Q: What does r²SCAN give for Gd3WO6Cl3 in P6_3/m, #176?
A: The mean on site force constant (Gd) is 150 N/m, the mean on site force constant (W) is 687 N/m, the mean on site force constant (O) is 224 N/m and the mean on site force constant (Cl) is 80 N/m.

Task: estimate the r2SCAN + SOC result for holes in ordered Ba0.2Sr0.8Te in I4/mmm, #139.
Answer: Seebeck coefficient at 600 K (doping 1e+18 per cm³) 562 μV/K, Seebeck coefficient at 600 K (doping 1e+19 per cm³) 365 μV/K, Seebeck coefficient at 600 K (doping 1e+20 per cm³) 180 μV/K and Seebeck coefficient at 600 K (doping 1e+21 per cm³) 56 μV/K